Simulation summary

- *CH2CHCH2 + *O → *CH2CCH2 + *OH on Mo(321): harmonic transition-state theory on optB88-vdW//rev-vdW-DF2 (remark: the same calculation in rev-vdW-DF2 missed its lab check on barriers) log10 of the forward rate constant in s⁻¹ (200 °C, per site at unit coverages) -4.2, log10 of the forward rate constant in s⁻¹ (300 °C, per site at unit coverages) -1.3, log10 of the forward rate constant in s⁻¹ (400 °C, per site at unit coverages) 0.8, log10 of the backward rate constant in s⁻¹ (300 °C, per site at unit coverages) 5.2
- PF2(a) → PF(a) + F(a) on the Ir(111) facet: harmonic transition-state theory on r²SCAN+rVV10//rev-vdW-DF2 (remark: the same calculation in rev-vdW-DF2 missed its lab check on barriers) log10 of the forward rate constant in s⁻¹ (200 °C) 2.0, log10 of the forward rate constant in s⁻¹ (300 °C) 3.9, log10 of the forward rate constant in s⁻¹ (400 °C) 5.2, log10 of the backward rate constant in s⁻¹ (300 °C, per site at unit coverages) 8.2
- COOH(a) → COH(a) + O(a) on the Ru(10-11) facet: harmonic transition-state theory on RPBE//rev-vdW-DF2 log10 of the forward rate constant in s⁻¹ (200 °C) 5.9, log10 of the forward rate constant in s⁻¹ (300 °C) 7.1, log10 of the forward rate constant in s⁻¹ (400 °C) 8.1, log10 of the backward rate constant in s⁻¹ (300 °C, per site at unit coverages) -2.3
- decomposition of adsorbed Rh(hfac)(CO) to adsorbed Rh(CO) and adsorbed hexafluoroacetylacetonate on Rh(211), hfac: hexafluoroacetylacetonate: harmonic transition-state theory on r²SCAN+rVV10//rev-vdW-DF2 (remark: the same calculation in rev-vdW-DF2 missed its lab check on barriers; the slab's lower magnetic state isn't used) log10 of the forward rate constant in s⁻¹ (200 °C) 4.2, log10 of the forward rate constant in s⁻¹ (300 °C) 5.6, log10 of the forward rate constant in s⁻¹ (400 °C) 6.6, log10 of the backward rate constant in s⁻¹ (300 °C, per site at unit coverages) 4.6